Calculated properties

According to r2SCAN+rVV10, Hg₂GaTe₃I in Cm, #8 (temperature: 300) has a r2SCAN BTE lattice thermal conductivity along c at 300 K of 0.68 W m⁻¹ K⁻¹.
According to r²SCAN, half-Heusler ScPtSb (temperature: 300, grain: 50) has a r2SCAN BTE lattice thermal conductivity along c at 300 K of 12.23 W m⁻¹ K⁻¹ and a bulk-normalised phonon thermal conductivity κph/κph,bulk at grain size d = 50 nm and T = 300 K (r2SCAN) of 41 %.